First-principles data

We ran RPBE + defect scattering theory on interstitial O next to a vacancy of Al in Al3Ir (space group P63/mmc) (vacancy on the 4f Al site) (remark: not checked against measurements; the lattice has imaginary phonons in one or more functionals; may not be converged with the cell's size; a host atom left its site as it relaxed) and found that its isotropic average of the dilute-limit defect resistivity per at.% is 54.3 μΩ cm per at.%.
When Ho-substituted polar orthorhombic Hf0.5Zr0.5O2 with Ho on 6.25% of cation sites and 1.56% of the O sites vacant to compensate it (zero stress, single Hf15Zr15Ho2O63 SQS cell, homogeneous polarization switching with polar and spacer layers interchanged) is calculated with HSE06 on r²SCAN+rVV10 geometries (remark: not checked against measurements), the ferroelectric switching barrier is 46.4 meV per formula unit.
We ran HSE06 ΔSCF on r²SCAN geometries on Be on B's site next to a vacancy of N in BN (space group F-43m) (charge 0, atom: B with 3 N at 1.53 Å, 1.6 Å from the defect) (remark: such values missed their lab check, which had only other elements) and found that its binding-energy shift of the B 1s photoemission peak from its position in the defect-free material is -0.26 eV.
When hafnium replacing aluminum neighboring yttrium replacing aluminum in 2H-aluminium nitride (most stable configuration of each charge state) is calculated with HSE06 hybrid DFT (remark: not checked against measurements), the lowest eigenvalue of the elastic dipole tensor in charge state 0 (positive for lattice expansion) is 25.7 eV, the intermediate eigenvalue of the elastic dipole tensor in charge state 0 (positive for lattice expansion) is 30.5 eV and the P1 in the 0 charge state (elastic dipole principal values ordered P1 ≥ P2 ≥ P3, positive for dilatation of the crystal) is 32.7 eV.